compound & symmetry & theory & result \\
\hline
Hf4IrPt3 & Pmm2 & r²SCAN & elastic constant C$_{11}$ 218 GPa; elastic constant C$_{12}$ 175 GPa; elastic constant C$_{13}$ 129 GPa; elastic constant C$_{22}$ 295 GPa; elastic constant C$_{23}$ 169 GPa; elastic constant C$_{33}$ 313 GPa \\
NbNiSi$_2$ & P4/nmm & r²SCAN & elastic constant C$_{11}$ 326 GPa; elastic constant C$_{12}$ 130 GPa; elastic constant C$_{13}$ 119 GPa; elastic constant C$_{33}$ 277 GPa; elastic constant C$_{44}$ 148 GPa; elastic constant C$_{66}$ 156 GPa \\
BaMg$_2$Ni & Cmcm & r²SCAN & elastic constant C$_{11}$ 54.8 GPa; elastic constant C$_{12}$ 21.4 GPa; elastic constant C$_{13}$ 30.5 GPa; elastic constant C$_{22}$ 37.7 GPa; elastic constant C$_{23}$ 16.2 GPa; elastic constant C$_{33}$ 55.0 GPa \\
UPS & P4/nmm & r²SCAN & elastic constant C$_{11}$ 177 GPa; elastic constant C$_{12}$ 63.0 GPa; elastic constant C$_{13}$ 53.1 GPa; elastic constant C$_{33}$ 150 GPa; elastic constant C$_{44}$ 54.9 GPa; elastic constant C$_{66}$ 78.4 GPa \\
paracelsian-type SrGa$_2$Si$_2$O$_8$ & - & r²SCAN & elastic constant C$_{46}$ -4.6 GPa \\
Sc$_3$RhAu$_2$ & P4/mmm & r²SCAN & elastic constant C$_{11}$ 159 GPa; elastic constant C$_{12}$ 115 GPa; elastic constant C$_{13}$ 103 GPa; elastic constant C$_{33}$ 178 GPa; elastic constant C$_{44}$ 48.6 GPa; elastic constant C$_{66}$ 47.4 GPa \\
LaPd$_3$Ge & Cmcm & r²SCAN & elastic constant C$_{44}$ 32.2 GPa; elastic constant C$_{55}$ 26.1 GPa; elastic constant C$_{66}$ 36.1 GPa \\
Sr$_2$Au$_3$Zn$_4$In & P-4m2 & r²SCAN & elastic constant C$_{11}$ 91.0 GPa; elastic constant C$_{12}$ 45.4 GPa; elastic constant C$_{13}$ 62.6 GPa; elastic constant C$_{33}$ 103 GPa; elastic constant C$_{44}$ 25.5 GPa; elastic constant C$_{66}$ 16.3 GPa \\